Task: estimate the r²SCAN shifted to the HSE06 gap result for LaTiTaO6 [Pna21].
Answer: onset of direct absorption at 1 per μm 4.70 eV, calculated onset above band gap 0.12 eV, onset of direct absorption at 10 per μm 4.83 eV, direct absorption at 589 nm 0.00 per μm and efficiency of an ideal solar cell 0.5 μm thick by direct absorption 0.0 %

Q: What does DFT (r2SCAN) give for Cr3HfGe2 [P63/mmc, hexagonal]?
A: The mean Bader charge (Hf) is 1.55 e, the mean Bader charge (Cr) is 0.34 e and the mean Bader charge (Ge) is -1.28 e.